First-principles data

## BiSb3S6 (R3m)
PBE+D3(BJ) results
average volume per atom: 24 Å³/atom

## tetragonal ordered Sn0.5Si0.5O2 (I-4), +0.5% biaxial strain in the (110) plane
PBE+D3(BJ) results
average volume per atom: 17 Å³/atom